Tl2HfSeS2 in P21/m, monoclinic; r²SCAN+rVV10; ΔHf: -1.13 eV/atom
Ge(OH)Cl in C2/m, monoclinic; r²SCAN+rVV10; ΔHf: -1.03 eV/atom
Ac2Ge2Te in R-3m; r²SCAN+D4; ΔHf: -1.19 eV/atom
Mn4Ir7Ge6 in Im-3m, cubic; DFT-r2SCAN; ΔHf: -0.36 eV/atom